DFT results

We ran DFT-PBEsol on Cu substituting for Sn in ilmenite-type ZnSnO3 [R-3] (1 in 8) and found that its net spin moment of the cell is 1 μB and its largest spin moment on one atom is 0.451 μB.

When Au$_4$Sn$_3$Sb [No. 25] is calculated with DFT-PBEsol, the theoretical band gap is 0.0 eV.

We ran DFT (LDA) on tin substituting for aluminum (Sn$_{\mathrm{Al}}$) (next to 2 Co and 6 Fe) in FeCoAl$_2$ [No. 51] (on 1 of 16 sublattice sites) (remark: doubtful: the result may owe much to the strain of another method's geometry) and found that its net spin moment of the cell is 3.491 μB and its largest spin moment on one atom is 1.159 μB.

When a freestanding sheet of GaSF [No. 58] (layer count 1) is calculated with DFT (r2SCAN), the hole mass (harmonic mean over directions) is 0.582 m_e.

We ran DFT (LDA) on Cd substituting for In in Zr5InPb3 [P63/mcm] (1 in 4) and found that its density of states within about 0.4 eV of the Fermi level is 0.730 states/eV per atom.

We ran DFT-PBEsol on a neutral Co vacancy in FeCoPtNi [I-4m2] (32-atom cell) and found that its density of states within about 0.4 eV of the Fermi level is 0.998 states/eV per atom, its spin polarisation near the Fermi level is -41.24 %, its net spin moment of the cell is 42.55 μB and its largest spin moment on one atom is 2.931 μB.

When Ag$_3$ScAl$_2$O$_6$ [No. 12] is calculated with BEEF-vdW, the onset of strong absorption (10 per μm) is 3.107 eV, the reflectance at 589 nm is 20.21 %, the refractive index at 589 nm is 2.633, the extinction coefficient at 589 nm is 0.004, the refractive index at 193 nm is 1.364 and the extinction coefficient at 193 nm is 0.766.

We ran r2SCAN+D3(BJ) on SbSe [No. 12] and found that its volume is 29 Å³ per atom.

We ran mBEEF on a freestanding sheet of ZrSHCl [No. 160] (2-layer stack) (remark: doubtful) and found that its ionization potential is 7.3 eV.

We ran PET-MAD-S 1.6+D3(BJ) (machine-learned potential) on GaAlIn3BP6 [Cm] and found that its formation energy is -0.3 eV per atom.

We ran GAM on lead substituting for niobium (Pb$_{\mathrm{Nb}}$) (12-fold site) in Nb$_3$B$_2$ [No. 127] (16.7% Pb doping) and found that its density of states within about 0.4 eV of the Fermi level is 0.473 states/eV per atom.

When TaNbSi [No. 69] is calculated with PET-MAD-S 1.6 (machine-learned potential), the shear modulus (Hill average) is 108.0 GPa, the Young's modulus (Hill average) is 267.9 GPa, the Poisson's ratio (Hill average) is 0.240, the longitudinal speed of sound in a polycrystal is 5.526 km/s, the transverse speed of sound in a polycrystal is 3.231 km/s and the elastic Debye temperature is 421.9 K.